Formula, Space group, Theory, Position of the reflectivity dip [nm], Reflectance at the dip [%]
Rh2HfP2, No. 164, r²SCAN, 570, 43
PtTi2N, No. 166, r²SCAN, 540, 44
beta-beryllium, -, r²SCAN, 550, 39
MgAgSe2, No. 123, r²SCAN, 460, 5
Al2ZnAu2La, No. 164, r²SCAN, 520, 53
Ru3Sc3SiP2, No. 189, r²SCAN, 520, 44
Fe5Al3, Cmmm, r²SCAN, 650, 46
RuSc2Ge2, No. 127, r²SCAN, 560, 44
α-zirconium diantimonide, -, r²SCAN, 560, 50
AlCu4Y2Si3, No. 115, r²SCAN, 530, 45
YPd8Cu4, I4/mmm, r²SCAN, 400, 54
IrBaAsF, No. 129, r²SCAN, 410, 26